r2SCAN run on Cs3KOs2O8 (space group P-3m1) finished: cell volume per atom = 21.6 Å3/atom
r2SCAN run on Zr2RhIr3Si4 (space group P-4m2), 193Ir Mössbauer spectrum finished: site-averaged isomer shift δIS (rel. to Ir metal) = 0.97 mm/s